Computed values

formula & space group & system & theory & result \\
\hline
SrZrO3 & Pnma & +0.75% biaxial strain in the (001) plane & PBEsol & energy relative to the unstrained cell 1.254 meV/atom; mean in-plane stress, positive in tension 2.015 GPa \\
Ga3AlN4 & Amm2 & -1% uniaxial strain along [010] & MACE-MPA-0 (machine-learned potential) & energy relative to the unstrained cell 0.928 meV/atom; uniaxial stress, positive in tension -2.616 GPa \\
La₂ScAlO₆ & I4/m, No. 87 & -0.8% biaxial strain in the (001) plane & MACE-MPA-0 (machine-learned potential) & energy relative to the unstrained cell 1.504 meV/atom; mean in-plane stress, positive in tension -2.500 GPa \\
double perovskite La₂CrFeO₆ & R-3, No. 148 & -1.5% uniaxial strain along [1-100] & MACE-MPA-0+D3(BJ) (machine-learned potential) & energy relative to the unstrained cell -0.850 meV/atom; uniaxial stress, positive in tension -0.799 GPa \\
hexagonal cadmium sulphide & - & +2.4% biaxial strain in the (11-20) plane & Stillinger-Weber (force field) & energy relative to the unstrained cell 11.58 meV/atom; mean in-plane stress, positive in tension 3.033 GPa \\
B2 ScAl & - & -1.5% biaxial strain in the (001) plane, other dimensions held & MACE-MPA-0 (machine-learned potential) & energy relative to the unstrained cell 5.344 meV/atom; mean in-plane stress, positive in tension -3.013 GPa \\
HfNi2Si2 & I4/mmm & +2% biaxial strain in the (001) plane & PET-OMAD-S (machine-learned potential) & energy relative to the unstrained cell 5.085 meV/atom; mean in-plane stress, positive in tension 3.306 GPa \\
Ti3Nb3Al2C4 & P-3m1 & +3% biaxial strain in the (10-10) plane & SevenNet-l3i5 (machine-learned potential) & energy relative to the unstrained cell 23.35 meV/atom; mean in-plane stress, positive in tension 9.153 GPa \\
Cd3S2Se & P3m1 & -3% biaxial strain in the (10-10) plane, other dimensions held & Stillinger-Weber (force field) & energy relative to the unstrained cell 21.68 meV/atom; mean in-plane stress, positive in tension -4.737 GPa \\
Cu₂ZnSnS₃Se & P1, No. 1 & +3.6% uniaxial strain along [010], other dimensions held & r2SCAN & energy relative to the unstrained cell 7.762 meV/atom; uniaxial stress, positive in tension 3.393 GPa \\
BaPbTiSnO₆ & F-43m, No. 216 & +2.4% uniaxial strain along [001], other dimensions held & PET-OMAD-S (machine-learned potential) & energy relative to the unstrained cell 6.021 meV/atom; uniaxial stress, positive in tension 5.932 GPa \\
ordered In₀.₅Al₀.₅Sb & P3m1, No. 156 & +2.4% biaxial strain in the (0001) plane, other dimensions held & PBE & energy relative to the unstrained cell 11.65 meV/atom; mean in-plane stress, positive in tension 2.183 GPa \\
SiGe & R-3m & +3% uniaxial strain along [11-20], other dimensions held & PET-MAD-S 1.6 (machine-learned potential) & energy relative to the unstrained cell 8.448 meV/atom; uniaxial stress, positive in tension 4.115 GPa \\
ordered BiTe₀.₅Se₀.₅ & P3m1, No. 156 & +2.25% biaxial strain in the (0001) plane & MACE-MPA-0+D3(BJ) (machine-learned potential) & energy relative to the unstrained cell 5.632 meV/atom; mean in-plane stress, positive in tension 1.257 GPa \\
TiWRu₂ & P4/mmm, No. 123 & -4.5% biaxial strain in the (001) plane & MACE-MPA-0 (machine-learned potential) & energy relative to the unstrained cell 79.48 meV/atom; mean in-plane stress, positive in tension -19.24 GPa \\
SiSn & Cm & +3% shear strain between [100] and [010] & PW91 & energy relative to the unstrained cell 2.360 meV/atom; shear stress 0.932 GPa \\
InGaN2 & Cm & +1.2% biaxial strain in the (010) plane & PBEsol & energy relative to the unstrained cell 3.314 meV/atom; mean in-plane stress, positive in tension 3.657 GPa \\
SnGe3Si2N8 & Pm & +3.6% biaxial strain in the (001) plane & SevenNet-l3i5 (machine-learned potential) & energy relative to the unstrained cell 25.12 meV/atom; mean in-plane stress, positive in tension 8.358 GPa \\
LaNbSe₄ & I4₁/a, No. 88 & -1% biaxial strain in the (001) plane & PBE & energy relative to the unstrained cell 1.353 meV/atom; mean in-plane stress, positive in tension -0.698 GPa \\
β-tin(IV) nitride & - & -4.5% uniaxial strain along [0001] & CHGNet 0.3.0+D3(BJ) (machine-learned potential) & energy relative to the unstrained cell 9.734 meV/atom; uniaxial stress, positive in tension -4.115 GPa \\
lithium ditungstate & P-1, No. 2 & +2% biaxial strain in the (001) plane, other dimensions held & r2SCAN & energy relative to the unstrained cell 4.425 meV/atom; mean in-plane stress, positive in tension 3.225 GPa \\
Heusler AuCuZn2 & Fm-3m & +2% uniaxial strain along [111], other dimensions held & SevenNet-l3i5 (machine-learned potential) & energy relative to the unstrained cell 2.428 meV/atom; uniaxial stress, positive in tension 2.542 GPa \\
ordered Ge₀.₂₅Si₀.₇₅ & P3m1, No. 156 & +1% biaxial strain in the (10-10) plane & LDA & energy relative to the unstrained cell 2.656 meV/atom; mean in-plane stress, positive in tension 2.086 GPa \\
ordered Hf₀.₅Zr₀.₅O₂ & Pc, No. 7 & -3% biaxial strain in the (001) plane & PBE & energy relative to the unstrained cell 26.93 meV/atom; mean in-plane stress, positive in tension -12.09 GPa \\